Q: What does DFT-r2SCAN give for an In atom (bonded to 5 O; 3.95 Å from the defect) at an O vacancy (charge 0; the missing O was bonded to 2 Ga and 1 Zn; nearest metals Zn at 1.5 Å, Ga at 1.5 Å, Ga at 2.6 Å, In at 3.3 Å and In at 3.8 Å) in low-density a-InGaZnO4 (ρ = 5.24 g/cm³) (remark: such values missed their lab check, which had only other elements; a learned potential made the glass; includes a lasting rearrangement of the glass)?
A: The quadrupole coupling constant C_Q of ¹¹⁵In is -273 MHz and the asymmetry parameter η of the electric field gradient tensor is 0.50.